We ran SevenNet-0+D3(BJ) (machine-learned potential) on Zr3N4 (I-43d) and found that its E_form is -1.36 eV/atom. When tetragonal Li2PtZn (No. 123) is calculated with GGA-PBEsol, the E_form is -0.33 eV/atom. When orthorhombic silicon dioxide (No. 63) is calculated with AM05, the E_form is -2.70 eV/atom. As measured, SiO2 (alpha quartz, P3121) has a formation enthalpy of -910.94 kJ/mol. When HfTiN2 (P-6m2) is calculated with MS2 (remark: doubtful: it includes the strain energy of another functional's geometry), the E_form is -1.69 eV/atom. We ran GGA-PBE on orthorhombic Ge3Si4Sn3 (No. 44) and found that its E_form is 0.11 eV/atom. When Pb2Bi2Te5 (Cm) is calculated with r²SCAN (remark: doubtful: it includes the strain energy of another functional's geometry), the E_form is -0.31 eV/atom. As measured, Pb2Bi2Te5 (P-3m1) has a formation enthalpy of -225 kJ/mol, or -0.259 eV/atom. We ran RPBE on 3R-MoSSe (remark: doubtful: it includes the strain energy of another functional's geometry) and found that its E_form is -0.64 eV/atom. When trigonal C2GeSi3 (No. 156) is calculated with DFT-LDA (remark: doubtful: it includes the strain energy of another functional's geometry), the E_form is 0.15 eV/atom. We ran DFT-LDA on trigonal C3Ge3Si5Sn (No. 156) (remark: doubtful: it includes the strain energy of another functional's geometry) and found that its E_form is 0.40 eV/atom. We ran r²SCAN on rhombohedral gallium(III) phosphide (No. 166) (remark: doubtful: it includes the strain energy of another functional's geometry) and found that its E_form is -0.36 eV/atom. As measured, GaP (F-43m) has a formation enthalpy of -24 kcal/mol (298 K). When monoclinic PtSi8Ti6Zr (No. 6) is calculated with GGA-PBEsol, the E_form is -0.77 eV/atom. We ran DFT-LDA on Ba2ZrHfO6 (Fm-3m) (remark: doubtful: it includes the strain energy of another functional's geometry) and found that its E_form is -3.69 eV/atom. When orthorhombic N3PSn (No. 38) is calculated with r²SCAN, the E_form is -0.09 eV/atom. When monoclinic GeIr2Pt2Si3 (No. 6) is calculated with SCAN (remark: doubtful: it includes the strain energy of another functional's geometry), the E_form is -0.76 eV/atom. We ran rVV10 on hexagonal S2Te2VZr (No. 187) and found that its E_form is -0.68 eV/atom. We ran GGA-PBE on orthorhombic O5TiW (No. 26) (remark: doubtful: it includes the strain energy of another functional's geometry) and found that its E_form is -2.42 eV/atom. When orthorhombic CeGeNi4 (No. 65) is calculated with GGA-PBE, the E_form is -0.49 eV/atom. We ran GGA-PBE on a two-dimensional crystal of HfSSe (remark: doubtful: it includes the strain energy of another functional's geometry) and found that its E_form is -1.44 eV/atom. We ran PW91 on hexagonal Mn2SeTe (No. 187) (remark: doubtful: it includes the strain energy of another functional's geometry) and found that its E_form is -0.26 eV/atom. We ran AM05 on rhombohedral BiGePPb (No. 160) (remark: doubtful: it includes the strain energy of another functional's geometry) and found that its E_form is 0.36 eV/atom. When orthorhombic NbRu (No. 65) is calculated with GGA-PBEsol, the E_form is -0.06 eV/atom. We ran PBE+U on hexagonal Cr2MoO9Sr3 (No. 194) and found that its E_form is -2.73 eV/atom. When tetragonal FLiNb4O5 (No. 123) is calculated with r²SCAN, the E_form is -2.47 eV/atom. We ran PET-OMat-S (machine-learned potential) on tetragonal CuNiSn (No. 139) and found that its E_form is -0.11 eV/atom.